With DD-r²SCAN, we obtain for the Vac_La-N_O associate in rhombohedral lanthanum aluminium oxide (lowest-energy configuration for each charge state) (remark: rough, as the host's stress is far from linear; not checked against measurements) a relaxation volume at charge +2, Fermi level at the top of the valence band of 6.6 Å^3, a defect relaxation volume in charge state +2 at E_F = E_CBM of 3.9 Å^3, a dE_f/dε_∥ ((001) biaxial strain, tension positive, charge state +2, E_F = E_VBM) of -160 meV/%, a lowest slope of formation energy vs. tensile strain among defect orientations, uniaxial stress along [100], charge +2, Fermi level at the valence band maximum of -126 meV/% and a formation energy change per unit tensile strain under [100] uniaxial stress, highest value over orientations, q = +2, E_F at the valence band maximum of 22 meV/%.

With DFT (r2SCAN), we obtain for the N_O-Cu_Zn associate in wurtzite zinc monoxide (space group P6_3mc) (lowest-energy configuration for each charge state) (remark: not checked against measurements) an Ω_rel at q = 0 of -0.9 Å^3, a slope of the defect formation energy versus biaxial strain in the (001) plane (tensile positive) for charge state 0 of -9 meV/%, a rate of change of the formation energy with uniaxial-stress tensile strain along [100], q = 0, lowest value over orientations of -23 meV/% and a dE_f/dε for uniaxial stress ∥ [100] (ε > 0 in tension, q = 0, max. over orientations) of 8 meV/%.

With DD-r²SCAN, we obtain for the N_O-B_Si associate in sinoite (disilicon dinitride oxide) (lowest-energy configuration for each charge state) (remark: not checked against measurements) an Ω_rel at q = 0 of -5.3 Å^3.

Calculations on the Au_Zn defect in zincblende zinc monoselenide (space group F-43m) (lowest-energy configuration for each charge state) with DD-r²SCAN (remark: not checked against measurements) yield a relaxation volume at charge +1, Fermi level at the top of the valence band of 7.6 Å^3, a defect relaxation volume in charge state +1 at E_F = E_CBM of 18.8 Å^3, a minimum dE_f/dε over defect orientations for biaxial tensile strain in the (001) plane, q = +1, E_F at the VBM of -58 meV/%, a maximum dE_f/dε over defect orientations for biaxial tensile strain in the (001) plane, q = +1, E_F at the VBM of -10 meV/%, a lowest slope of formation energy vs. tensile strain among defect orientations, uniaxial stress along [110], charge +1, Fermi level at the valence band maximum of -59 meV/% and a formation energy change per unit tensile strain under [110] uniaxial stress, highest value over orientations, q = +1, E_F at the valence band maximum of 0 meV/%.

With DD-r²SCAN, we obtain for the Vac_C-Al_Si associate in 4H-carborundum (space group P6_3mc) (lowest-energy configuration for each charge state) (remark: the spin is unsure; not checked against measurements) a relaxation volume at charge -1, Fermi level at the top of the valence band of 1.1 Å^3, a defect relaxation volume in charge state -1 at E_F = E_CBM of 0.6 Å^3, a dE_f/dε_∥ ((001) biaxial strain, tension positive, charge state -1, E_F = E_VBM) of 137 meV/%, a lowest slope of formation energy vs. tensile strain among defect orientations, uniaxial stress along [100], charge -1, Fermi level at the valence band maximum of 21 meV/% and a formation energy change per unit tensile strain under [100] uniaxial stress, highest value over orientations, q = -1, E_F at the valence band maximum of 123 meV/%.

Calculations on Si on La's site next to Si on La's site in hexagonal La2O3 (space group P-3m1) (in its lowest form at each charge) with DD-r²SCAN (remark: not checked against measurements) yield an Ω_rel at q = 0 of -7.5 Å^3, a slope of the defect formation energy versus biaxial strain in the (001) plane (tensile positive) for charge state 0 of 328 meV/%, a rate of change of the formation energy with uniaxial-stress tensile strain along [100], q = 0, lowest value over orientations of 21 meV/% and a dE_f/dε for uniaxial stress ∥ [100] (ε > 0 in tension, q = 0, max. over orientations) of 94 meV/%.

With DFT (r2SCAN), we obtain for the C_i-Te_Si associate in elemental silicon-I (lowest-energy configuration for each charge state) a relaxation volume at charge +2, Fermi level at the top of the valence band of 19.7 Å^3, a defect relaxation volume in charge state +2 at E_F = E_CBM of 14.1 Å^3, a minimum dE_f/dε over defect orientations for biaxial tensile strain in the (001) plane, q = +2, E_F at the VBM of -265 meV/%, a maximum dE_f/dε over defect orientations for biaxial tensile strain in the (001) plane, q = +2, E_F at the VBM of -32 meV/%, a lowest slope of formation energy vs. tensile strain among defect orientations, uniaxial stress along [110], charge +2, Fermi level at the valence band maximum of -159 meV/% and a formation energy change per unit tensile strain under [110] uniaxial stress, highest value over orientations, q = +2, E_F at the valence band maximum of 19 meV/%.

With DFT (r2SCAN), we obtain for one S atom captured by the Ni monovacancy in Ni2Al3 (space group P-3m1) (sulfur with 7 Al in its first coordination shell) (remark: rough, from a coarse k-mesh) a trace of the relaxation volume tensor of 9.6 Å^3.

With DD-r²SCAN, we obtain for Sr on Zr's site next to a vacancy of O in monoclinic ZrO2 (space group P21/c) (in its lowest form at each charge) (remark: not checked against measurements) a relaxation volume at charge -1, Fermi level at the top of the valence band of 8.2 Å^3 and a defect relaxation volume in charge state -1 at E_F = E_CBM of 7.9 Å^3.

With DFT (r2SCAN), we obtain for interstitial F in Nb (space group Im-3m) (most stable site, F next to 6 Nb) (remark: rough, from a coarse k-mesh) a trace of the relaxation volume tensor of 10.2 Å^3.

With hybrid DFT (HSE06), we obtain for the Mg_Si-Al_Si associate in β-trisilicon tetranitride (space group P6_3/m) (lowest-energy configuration for each charge state) (remark: not checked against measurements) an Ω_rel at q = 0 of 11.0 Å^3.

Calculations on the Li_i-Ca_Ga associate in β-gallium sesquioxide (space group C2/m) (lowest-energy configuration for each charge state) with HSEsol (remark: not checked against measurements) yield a relaxation volume at charge +1, Fermi level at the top of the valence band of 16.4 Å^3 and a defect relaxation volume in charge state +1 at E_F = E_CBM of 23.5 Å^3.

Calculations on the S_i defect in zincblende indium monophosphide (in the lowest-energy configuration along its migration path) with DFT (PBEsol) (remark: the same calculation in r2SCAN missed its lab check) yield an Ω_rel at q = 0 of 20.7 Å^3.

Calculations on the Y_Hf-Sr_Hf associate in ordered Hf0.5Zr0.5O2 (space group Pc) (alloy with ordered site occupancies, energetically preferred defect structure taken separately for each charge) with DD-r²SCAN (remark: not checked against measurements) yield a relaxation volume at charge -1, Fermi level at the top of the valence band of 20.4 Å^3, a defect relaxation volume in charge state -1 at E_F = E_CBM of 18.3 Å^3, a dE_f/dε_∥ ((001) biaxial strain, tension positive, charge state -1, E_F = E_VBM) of -331 meV/% and a dE_f/dε (uniaxial stress ∥ [100], tensile ε > 0, q = -1, E_F = E_VBM) of -109 meV/%.

With DFT (r2SCAN), we obtain for B on Ga's site next to S on N's site in wurtzite GaN (space group P63mc) (in its lowest form at each charge) (remark: not checked against measurements) a relaxation volume at charge +1, Fermi level at the top of the valence band of 0.3 Å^3, a defect relaxation volume in charge state +1 at E_F = E_CBM of 6.0 Å^3, a dE_f/dε_∥ ((001) biaxial strain, tension positive, charge state +1, E_F = E_VBM) of -52 meV/%, a lowest slope of formation energy vs. tensile strain among defect orientations, uniaxial stress along [100], charge +1, Fermi level at the valence band maximum of -39 meV/% and a formation energy change per unit tensile strain under [100] uniaxial stress, highest value over orientations, q = +1, E_F at the valence band maximum of 25 meV/%.

Calculations on the F_O-Ca_Y associate in bixbyite yttrium sesquioxide (lowest-energy configuration for each charge state) with hybrid DFT (HSE06) (remark: not checked against measurements) yield a relaxation volume at charge +1, Fermi level at the top of the valence band of 4.3 Å^3 and a defect relaxation volume in charge state +1 at E_F = E_CBM of 8.9 Å^3.

With DFT (PBEsol), we obtain for the Co_i defect in zincblende boron nitride (in the lowest-energy configuration along its migration path) (remark: a rival form or path lies close; not checked against measurements) a relaxation volume at charge +1, Fermi level at the top of the valence band of 14.8 Å^3 and a defect relaxation volume in charge state +1 at E_F = E_CBM of 15.3 Å^3.

With DD-r²SCAN, we obtain for the Hf_Al-Hf_Al associate in wurtzite aluminium nitride (space group P6_3mc) (lowest-energy configuration for each charge state) (remark: not checked against measurements) a relaxation volume at charge -1, Fermi level at the top of the valence band of 20.4 Å^3, a defect relaxation volume in charge state -1 at E_F = E_CBM of 13.4 Å^3, a dE_f/dε_∥ ((001) biaxial strain, tension positive, charge state -1, E_F = E_VBM) of -626 meV/%, a lowest slope of formation energy vs. tensile strain among defect orientations, uniaxial stress along [100], charge -1, Fermi level at the valence band maximum of -231 meV/% and a formation energy change per unit tensile strain under [100] uniaxial stress, highest value over orientations, q = -1, E_F at the valence band maximum of -206 meV/%.

With DD-r²SCAN, we obtain for the B_Be-B_Be associate in bromellite (beryllium monoxide) (lowest-energy configuration for each charge state) (remark: not checked against measurements) an Ω_rel at q = 0 of 2.3 Å^3, a slope of the defect formation energy versus biaxial strain in the (001) plane (tensile positive) for charge state 0 of -79 meV/%, a rate of change of the formation energy with uniaxial-stress tensile strain along [100], q = 0, lowest value over orientations of -183 meV/% and a dE_f/dε for uniaxial stress ∥ [100] (ε > 0 in tension, q = 0, max. over orientations) of 81 meV/%.

Calculations on the Vac_Ga-Zn_Ga associate in zincblende gallium monoarsenide (space group F-43m) (in the lowest-energy configuration along its migration path) with DFT (r2SCAN) (remark: the pair may not be bound; a rival form or path lies close; an unsure charge correction; this method missed its lab check) yield a relaxation volume at charge -4, Fermi level at the top of the valence band of -11.4 Å^3 and a defect relaxation volume in charge state -4 at E_F = E_CBM of -82.4 Å^3.

With DFT (r2SCAN), we obtain for the N_O-Al_Si associate in α-quartz silicon(IV) oxide (space group P3_221) (lowest-energy configuration for each charge state) (remark: not checked against measurements) an Ω_rel at q = 0 of 14.1 Å^3.

Calculations on the H_i-Zn_Ga associate in CuAu-I ordered In0.5Ga0.5As (space group P-4m2) (alloy with ordered site occupancies, energetically preferred defect structure taken separately for each charge) with DD-r²SCAN (remark: not checked against measurements) yield an Ω_rel at q = 0 of 10.9 Å^3, a slope of the defect formation energy versus biaxial strain in the (001) plane (tensile positive) for charge state 0 of -67 meV/%, a min ∂E_form/∂ε for uniaxial stress along tetragonal [100], tension positive, minimum taken over orientations, charge state q = 0 of -49 meV/% and an upper limit over orientations of the formation energy vs. tensile strain slope, [100] uniaxial stress in the tetragonal setting, charge 0 of -16 meV/%.

Calculations on Ga on Ge's site next to interstitial H in rutile GeO2 (space group P42/mnm) (in its lowest form at each charge) with hybrid DFT (HSE06) (remark: not checked against measurements) yield an Ω_rel at q = 0 of 5.3 Å^3, a slope of the defect formation energy versus biaxial strain in the (001) plane (tensile positive) for charge state 0 of -109 meV/%, a rate of change of the formation energy with uniaxial-stress tensile strain along [100], q = 0, lowest value over orientations of -65 meV/% and a dE_f/dε for uniaxial stress ∥ [100] (ε > 0 in tension, q = 0, max. over orientations) of 5 meV/%.

With DFT (r2SCAN), we obtain for the S_O-Lu_Hf associate in monoclinic hafnium(IV) oxide (lowest-energy configuration for each charge state) (remark: not checked against measurements) a relaxation volume at charge -1, Fermi level at the top of the valence band of 7.9 Å^3, a defect relaxation volume in charge state -1 at E_F = E_CBM of 7.0 Å^3, a dE_f/dε_∥ ((001) biaxial strain, tension positive, charge state -1, E_F = E_VBM) of -389 meV/% and a dE_f/dε (uniaxial stress ∥ [100], tensile ε > 0, q = -1, E_F = E_VBM) of -70 meV/%.

Calculations on one Cl atom captured by the B monovacancy in niobium diboride (NbB2) (space group P6/mmm) (chlorine with 1 B in its first coordination shell) with DFT (r2SCAN) (remark: the real crystal is probably full of vacancies, unlike this ideal one; rough, from a coarse k-mesh) yield a trace of the relaxation volume tensor of 16.7 Å^3.

Calculations on the Vac_Co-Pt_Co associate in hcp cobalt metal (in the lowest-energy configuration along its migration path) with RPBE (remark: a rival form or path lies close; this method missed its lab check) yield a trace of the relaxation volume tensor of 2.5 Å^3.

With hybrid DFT (HSE06), we obtain for the H_i-Mg_C associate in carbon (C) (space group Fd-3m) (lowest-energy configuration for each charge state) (remark: the spin is unsure) a relaxation volume at charge +1, Fermi level at the top of the valence band of 13.0 Å^3, a defect relaxation volume in charge state +1 at E_F = E_CBM of 13.8 Å^3, a dE_f/dε_∥ ((001) biaxial strain, tension positive, charge state +1, E_F = E_VBM) of -670 meV/%, a lowest slope of formation energy vs. tensile strain among defect orientations, uniaxial stress along [110], charge +1, Fermi level at the valence band maximum of -358 meV/% and a formation energy change per unit tensile strain under [110] uniaxial stress, highest value over orientations, q = +1, E_F at the valence band maximum of -306 meV/%.

With DFT (r2SCAN), we obtain for La on Zr's site next to N on O's site in ZrSiO4 (space group I41/amd) (in its lowest form at each charge) (remark: the spin is unsure; not checked against measurements) an Ω_rel at q = 0 of 19.7 Å^3.

Calculations on Si on Ga's site next to Si on Ga's site in zinc-blende GaP (space group F-43m) (in its lowest form at each charge) with hybrid DFT (HSE06) (remark: not checked against measurements) yield an Ω_rel at q = 0 of -6.2 Å^3, a minimum dE_f/dε over defect orientations for biaxial tensile strain in the (001) plane, charge state 0 of 20 meV/%, an upper bound over defect orientations of the formation energy change per unit tensile biaxial strain in the (001) plane, defect charge 0 of 77 meV/%, a rate of change of the formation energy with uniaxial-stress tensile strain along [110], q = 0, lowest value over orientations of -17 meV/% and a dE_f/dε for uniaxial stress ∥ [110] (ε > 0 in tension, q = 0, max. over orientations) of 42 meV/%.

Calculations on the Si_Hf-Al_Si associate in zircon-type hafnium(IV) silicate (lowest-energy configuration for each charge state) with hybrid DFT (HSE06) (remark: not checked against measurements) yield a relaxation volume at charge -2, Fermi level at the top of the valence band of 8.9 Å^3 and a defect relaxation volume in charge state -2 at E_F = E_CBM of 1.0 Å^3.

Calculations on chlorine interstitial migration in metallic silver (Ag) (space group Fm-3m) (highest-energy TS for 3D migration, Cl neighbors: 4 Ag) with DFT (r2SCAN) (remark: rough, from a coarse k-mesh) yield a trace of the relaxation volume tensor of 34.2 Å^3.

With hybrid DFT (HSE06), we obtain for the N_O-Ca_Al associate in alpha-aluminum(III) oxide (space group R-3c) (lowest-energy configuration for each charge state) (remark: the pair may not be bound; not checked against measurements) a relaxation volume at charge -2, Fermi level at the top of the valence band of 17.0 Å^3, a defect relaxation volume in charge state -2 at E_F = E_CBM of 0.6 Å^3, a dE_f/dε_∥ ((001) biaxial strain, tension positive, charge state -2, E_F = E_VBM) of -678 meV/%, a lowest slope of formation energy vs. tensile strain among defect orientations, uniaxial stress along [100], charge -2, Fermi level at the valence band maximum of -241 meV/% and a formation energy change per unit tensile strain under [100] uniaxial stress, highest value over orientations, q = -2, E_F at the valence band maximum of -234 meV/%.